At the DFT-r2SCAN level, ScGa2N3 (space group Imm2) (on the lattice of ScIn2N3) shows a computed direct band gap of 1.853 eV.
According to SevenNet-0 (machine-learned potential), MgZnSi₂O₆ (space group No. 23) has an E_f of -2.55 eV per atom.
At the DFT-r2SCAN level, NbAgAu₃ (space group No. 8) shows an atomic volume of 17.4 Å^3/atom.
At the DFT-r2SCAN level, Sr₃Al₂As₄ (space group No. 15) (+0.75% biaxial strain in the (100) plane) shows a computed direct band gap of 1.572 eV.
At the optB86b-vdW level, Fe₃NiB₂ (space group No. 42) shows a density of electronic states g(E) within roughly 0.2 eV on either side of the Fermi level of 0.719 states/eV per atom, a spin polarisation near the Fermi level of -18.46 % and a largest atomic spin magnetic moment of 2.088 μ_B.
According to DFT-r2SCAN, SnPbGe3Si3 (space group Pm) has a density of electronic states g(E) within roughly 0.4 eV on either side of the Fermi level of 0.061 states/eV per atom.
At the DFT-r2SCAN level, Ag₂AuSn₂ (space group No. 156) (at 3 GPa) shows a unit-cell parameter a of 4.566 Å and a ρ of 10.13 g/cm^3.
At the DFT-PBEsol level, tetragonal LaVO₄ (+3% uniaxial strain along [001], other dimensions held) shows a strain energy E_s of 10.89 meV per atom and a uniaxial stress (+ tensile, − compressive) of 7.764 GPa.